Computed values

1. amorphous InGaZnO4 (cooled at 270 K/ps), Ga atom (bonded to 4 O; 3.71 Å from the defect) at an O vacancy (charge 0; the missing O was bonded to 1 In and 3 Zn; nearest metals In at 1.4 Å, Zn at 1.7 Å, Zn at 2.1 Å, Zn at 2.4 Å and Ga at 3.7 Å): HSE06 on r2SCAN geometries (remark: such values missed their lab check; a learned potential made the glass; the sign means little, as η is near 1) ⁷¹Ga quadrupolar coupling constant C_Q 12.0 MHz
2. Pd2Al3 (space group P-3m1), substitutional O (O_Pd) in the off-centre configuration: RPBE (remark: not checked against measurements) formation energy above that of the most favorable O site, at the Pd-rich extreme where the formation energy of a native defect falls to zero 0.00 eV, formation energy above that of the most favorable O site, at the Al-rich extreme where the formation energy of a native defect falls to zero 0.00 eV, formation energy relative to the most stable O site, at the midpoint of the chemical potential range 0.00 eV
3. periclase (MgO), S dopant on an O site (S_{O}), total spin moment of 0 μB in the +2 charge state and 1 μB in the +1 charge state: HISS (remark: this method missed its lab check) E(+/2+) - E_VBM 1.13 eV, E_CBM - E(+/2+) 6.68 eV
4. lone P ad-atom directly on InP(110), with no layer in between: r2SCAN+rVV10 d(ad–P), shortest, most stable site 2.17 angstrom, adatom height at the lowest-energy site, relative to the outermost atom of the clean surface 0.97 angstrom, Bader charge in the most favourable adsorption site -0.37 e, abs(μ_spin) on the adatom (Hirshfeld, lowest site) 0.50 Bohr magnetons
5. Zr2Al2O7 (amorphous), reaction Zr-O + H2O → Zr-OH + H-O of one molecule with one Zr-O bond, single reaction site picked for a low TS: breaking bond 2.18 Å, first shell of attacked Zr 6 O, first shell of leaving O 3 Zr, angles to the bond at leaving atom 104° and 133°: rev-vdW-DF2 on r2SCAN+rVV10 geometries (remark: barely checked against measurements; a learned potential made the glass; other bonds change too; probably about 0.2 eV too low, to judge by coupled cluster on molecules; the search is unsure in glasses with a metal; the attacked bond doesn't fully break; a higher saddle may lie on the way) relative TS energy ΔETS (w.r.t. the gas-phase reactant and guest-free glass) 0.13 eV
6. β-Si3N4, Pt dopant on a Si site (Pt_{Si}), lowest-energy structure taken separately for each charge: HSE06 (remark: not checked against measurements) algebraically smallest eigenvalue of Pij, the elastic dipole tensor, in the 0 charge state (positive if the crystal expands) -3.1 eV, second-largest principal component of the elastic dipole tensor for charge state 0 (positive if the defect expands the lattice) 7.3 eV, highest principal component of the elastic dipole tensor, P_max (charge state 0, positive for expansion of the host) 22.7 eV
7. slab model of the orthorhombic Pca21 HfO2 (111) surface (free-standing, 5 cation layers), polar c axis, coverage of 3 HCl per 45 Å² on each face: r2SCAN+rVV10 (remark: not checked against measurements) mean Bader charge of the cations in cation layer 1 from the face the polarization points toward 2.63 e, mean Bader charge of the cations in cation layer 2 from the face the polarization points toward 2.66 e, mean Bader charge of the cations in cation layer 3 from the face the polarization points toward 2.66 e, mean Bader charge of the cations in cation layer 4 from the face the polarization points toward 2.66 e, mean Bader charge of the cations in cation layer 5 from the face the polarization points toward 2.64 e
8. indium gallium oxide (amorphous, 3 In per 1 Ga), O atom (bonded to 4 In at 2.12 to 2.28 Å), quenched, defect-free, sample ID 1: r2SCAN (remark: such values missed their lab check; a learned potential made the glass) C_Q (e²qQ/h) of ¹⁷O -2.23 MHz, η (EFG) 0.55
9. ZrCo2Si2 (space group I4/mmm): RPBE + Boltzmann transport (remark: the same calculation in r2SCAN missed its lab check) a-axis electron mean free path at 295 K, ρλ/ρph 8.58 nm, λc at 295 K, electron mean free path from (ρλ)_c/ρph,c 10.5 nm, λe along a (current-weighted, T = 295 K) 9.88 nm, current-weighted electron mean free path along the c axis at 295 K 10.9 nm
10. amorphous AlN, reaction Al-N + HF → Al-F + H-N of one molecule with one Al-N bond, at one 1.86 Å bond picked as typical, with the attacked Al bonded to 4 N, and the leaving N to 4 Al at angles of 84°, 112° and 136° to the bond: r2SCAN+rVV10 (remark: a learned potential made the glass; other bonds change too; the molecule falls apart with no barrier; the attacked bond doesn't fully break) reaction-energy zero-point correction ΔZPE (free gas and pristine glass as reference) 0.12 eV
11. ZrO2, tetragonal, S.G. P42/nmc, cation sites 3.12% Gd and 3.12% Ta, zero pressure, one Zr30GdTaO64 SQS: LDA (remark: the same calculation in r2SCAN+rVV10 missed its lab check) energy above the polar orthorhombic phase (Pca2_1) 8.0 meV per formula unit
12. one Cr atom on free-standing graphene with a six-atom hole (one ring), where it lands: r2SCAN+rVV10 (remark: this method missed its lab check) perpendicular distance from the mid-plane of the sheet 0.00 angstrom
13. unsupported (010) nanosheet comprising 8 cationic layers of m-ZrO2 (P21/c), nothing adsorbed on either face: r2SCAN+rVV10 (remark: this method missed its lab check) Δd_1,2/d_bulk (cation layers counted from the surface, average of both surfaces) -7.9 %, Δd_2,3/d_bulk (cation layers counted from the surface, average of both surfaces) 1.6 %, Δd_3,4/d_bulk (cation layers counted from the surface, average of both surfaces) -0.4 %, Δd_4,5/d_bulk (cation layers counted from the surface, average of both surfaces) 0.4 %
14. diamond cubic Si, substitutional vanadium impurity, charge -1, spin 1, about Td symmetry, nucleus: Si with 4 Si at 2.34 to 2.36 Å, 3.88 Å from the atom with the most spin, mean of 12 alike: r2SCAN on HSE06 geometries Voronoi spin population of the atom 0.006 electrons
15. gaseous tricarbonyl(2,3-dimethylbutadiene)ruthenium (Ru(dmbd)(CO)3), Ru atom (bonded to 7 C), free molecule: RPBE ΔSCF on r2SCAN+rVV10 geometries (remark: its lab check passed, but lacked some of these elements; its calibration, in a metal, may not carry over; less sure for a transition metal in a compound) EB(Ru 3d5/2) (E_vac = 0, calibrated to one experimental line) 287.21 eV
16. gas-phase dissociative attachment (e + AlH(CF3) → CF3 + AlH⁻): ωB97M-V//ωB97X-D3(BJ) (remark: not checked against measurements) thermodynamic threshold (T = 0 K) 1.75 eV